Calculated properties

When ZrSnS4 [Cmmm] is calculated with DFT-PBEsol, the density of states N(E) averaged over approximately EF ± 0.2 eV is 0.087 states/eV per atom.

We ran DFT-PBEsol on the La-Cu compound LaCu [Pm3̄m] (at the lattice parameters of LaAg) and found that its density of states N(E) averaged over approximately EF ± 0.2 eV is 1.063 states/eV per atom, its mean Fermi speed is 4.335 10⁵ m/s, its GH is 15.31 GPa, its polycrystalline Young's modulus (Hill) is 40.07 GPa, its C11 is 56.18 GPa and its C12 is 24.24 GPa.

We ran DFT-r2SCAN on TiGeSi [F222] (under uniaxial strain of +3% in the [001] direction) and found that its density of states N(E) averaged over approximately EF ± 0.2 eV is 0.377 states/eV per atom.

We ran DFT-r2SCAN on the molybdenum ruthenium nitride MoRuN [I4̄m2] and found that its density of states N(E) averaged over approximately EF ± 0.2 eV is 0.787 states/eV per atom.

We ran revTPSS on the titanium molybdenum nitride Ti₃MoN₂ [Imm2] (under uniaxial strain of +3% in the [001] direction) and found that its density of states N(E) averaged over approximately EF ± 0.2 eV is 0.700 states/eV per atom.

When Re₂SSe₃ [P3m1] is calculated with rev-vdW-DF2, the density of states N(E) averaged over approximately EF ± 0.2 eV is 0.767 states/eV per atom.

We ran DFT-PBEsol on AuCu3-type ScIn₃ [Pm3̄m] and found that its density of states N(E) averaged over approximately EF ± 0.2 eV is 0.516 states/eV per atom, its GH is 26.98 GPa, its polycrystalline Young's modulus (Hill) is 71.17 GPa, its C11 is 103.1 GPa, its C12 is 46.82 GPa and its C44 is 26.24 GPa.

When the lanthanum palladium boride LaPd₃B [Pm3̄m] (at a pressure of 8 GPa) is calculated with DFT-PBEsol, the density of states N(E) averaged over approximately EF ± 0.2 eV is 0.893 states/eV per atom.

When H2TaNbSe6 [R3] is calculated with LAK, the density of states N(E) averaged over approximately EF ± 0.2 eV is 0.255 states/eV per atom.

When InBP₂ [R3m] (-3.6% (0001) biaxial strain) is calculated with DFT (LDA), the density of states N(E) averaged over approximately EF ± 0.2 eV is 0.256 states/eV per atom, the mean Fermi speed is 5.472 10⁵ m/s and the average of the two in-plane principal stresses (tension taken as positive) is -3.681 GPa.

When GeSb₂Te₄ [R3̄m] is calculated with DFT-PBEsol, the density of states N(E) averaged over approximately EF ± 0.2 eV is 0.328 states/eV per atom.

We ran DFT-PBEsol on TaN [P63/mmc] (-4.5% biaxial strain in the (0001) plane) and found that its density of states N(E) averaged over approximately EF ± 0.2 eV is 0.177 states/eV per atom, its mean Fermi speed is 6.217 10⁵ m/s, its total energy per atom referenced to zero strain is 119.7 meV per atom and its average of the two in-plane principal stresses (tension taken as positive) is -43.62 GPa.

We ran DFT-r2SCAN on ZrIr4Ga [F-43m] and found that its density of states N(E) averaged over approximately EF ± 0.2 eV is 0.905 states/eV per atom.

We ran PBE+D3(BJ) on the Au-Cu compound AuCu [P6̄m2] and found that its density of states N(E) averaged over approximately EF ± 0.2 eV is 0.312 states/eV per atom and its mean Fermi speed is 10.90 10⁵ m/s.

When rock-salt InAs [Fm3̄m] (-0.8% (111) biaxial strain) is calculated with DFT-PBEsol, the density of states N(E) averaged over approximately EF ± 0.2 eV is 0.559 states/eV per atom, the mean Fermi speed is 8.476 10⁵ m/s, the total energy per atom referenced to zero strain is 0.938 meV per atom and the average of the two in-plane principal stresses (tension taken as positive) is -0.824 GPa.

We ran revPBE on TiScAl2O6 [R3] and found that its density of states N(E) averaged over approximately EF ± 0.2 eV is 0.472 states/eV per atom, its spin polarisation near the Fermi level is 99.99 % and its largest atomic spin magnetic moment is 0.859 Bohr magnetons.

We ran DFT-PBEsol on the scandium cobalt telluride Sc₆CoTe₂ [P6̄2m] (under uniaxial strain of -0.5% in the [0001] direction) and found that its density of states N(E) averaged over approximately EF ± 0.2 eV is 1.239 states/eV per atom, its total energy per atom referenced to zero strain is 0.176 meV per atom and its uniaxial tensile stress (negative in compression) is -0.497 GPa.

When ZrSi3C2Ge2 [R3m] (at 2.5 GPa) is calculated with DFT-PBEsol (remark: doubtful), the density of states N(E) averaged over approximately EF ± 0.2 eV is 0.378 states/eV per atom.

When the Zr-Ti-Cu compound ZrTiCu₂ [Amm2] (-1.6% (100) biaxial strain) is calculated with optB86b-vdW, the density of states N(E) averaged over approximately EF ± 0.2 eV is 1.242 states/eV per atom and the mean Fermi speed is 1.795 10⁵ m/s.

When PtSTe [P6̄m2] (at the lattice parameters of WSTe) is calculated with PBE+D3(BJ), the density of states N(E) averaged over approximately EF ± 0.2 eV is 0.633 states/eV per atom.

We ran r2SCAN+rVV10 on the Pt-Cu-Co compound PtCuCo [F4̄3m] and found that its density of states N(E) averaged over approximately EF ± 0.2 eV is 1.020 states/eV per atom, its mean Fermi speed is 2.838 10⁵ m/s, its spin polarisation near the Fermi level is -74.09 % and its largest atomic spin magnetic moment is 2.222 Bohr magnetons.

When Ni2InSb [Immm] (at 8 GPa) is calculated with PW91, the density of states N(E) averaged over approximately EF ± 0.2 eV is 0.515 states/eV per atom and the mean Fermi speed is 4.757 10⁵ m/s.

When AuInAl [F-43m] is calculated with AM05, the density of states N(E) averaged over approximately EF ± 0.2 eV is 0.306 states/eV per atom and the mean Fermi speed is 11.78 10⁵ m/s.

When RuNi2Si6 [P-3m1] is calculated with DFT (LDA), the density of states N(E) averaged over approximately EF ± 0.2 eV is 0.257 states/eV per atom.

We ran DFT (LDA) on the Au-In compound Au₂In [P6₃/mmc] and found that its density of states N(E) averaged over approximately EF ± 0.2 eV is 0.258 states/eV per atom.

When TaSi₄C₃Ge₂ [R3m] is calculated with r2SCAN+rVV10, the density of states N(E) averaged over approximately EF ± 0.2 eV is 0.323 states/eV per atom.

We ran PBE+D3(BJ) on InSb₃SeTe₅ [Cm] (remark: doubtful) and found that its density of states N(E) averaged over approximately EF ± 0.2 eV is 0.208 states/eV per atom.

We ran DFT-PBE on the vanadium niobium carbide V₄NbC₅ [I4/mmm] (at the lattice parameters of Ta₄NbC₅) and found that its density of states N(E) averaged over approximately EF ± 0.2 eV is 0.744 states/eV per atom.

We ran PBEsol+SOC on α-Sn [Fd3̄m] and found that its density of states N(E) averaged over approximately EF ± 0.2 eV is 0.074 states/eV per atom.

We ran DFT-r2SCAN on the Ni-Cu compound Ni₂Cu₃ [I4/mmm] (remark: doubtful) and found that its density of states N(E) averaged over approximately EF ± 0.2 eV is 0.711 states/eV per atom.

When the tantalum tungsten carbide TaWC₂ [R3̄m] (-4.5% (101̄0) biaxial strain) is calculated with DFT-PBE, the density of states N(E) averaged over approximately EF ± 0.2 eV is 0.392 states/eV per atom, the mean Fermi speed is 6.955 10⁵ m/s, the total energy per atom referenced to zero strain is 94.60 meV per atom and the average of the two in-plane principal stresses (tension taken as positive) is -32.08 GPa.

We ran SCAN on CdPbSe2 [P4mm] and found that its density of states N(E) averaged over approximately EF ± 0.2 eV is 0.127 states/eV per atom.